## Y5SiSe5 in C2/m, (100) surface, 12.1 Å film
r2SCAN+SOC results
work function: 3.33 eV

## TaZn3 in P63/mmc, (0001) surface, 15.5 Å film
optB86b-vdW results
work function: 4.41 eV

## YPt2Si in Pnma, (100) surface, 3.6 Å film
HSE06 results
work function: 4.05 eV

## tetragonal RuLaNAs (100) in P4/nmm, no. 129, t_film = 6.1 Å
MVS results
work function: 3.35 eV

## AuMg2Ba, (001)-oriented slab, thickness ≈ 13 Å, indices referred to the ordered cell
SG4 results
work function: 3.12 eV

## Pd5Al2 in C2/c, (001) surface, 7.1 Å film
r2SCAN+SOC results
work function: 4.52 eV

## tetragonal InIr2Nb2 (100) in P4/mbm, no. 127, t_film = 7.7 Å
HSE06 results
work function: 4.22 eV

## La3ScZn4 in P4/mmm, (110) surface, 4.9 Å film
PBEsol results
work function: 3.03 eV